formula, system, theory, remark, lowest segregation energy relative to the same kind of site in bulk TiSi₂ (negative if bound) [eV]
interstitial H at the (011) twin boundary in C54 TiSi2, "0.88 solute atoms per nm², with a the shortest axis and c the longest", RPBE, not checked against measurements, -0.44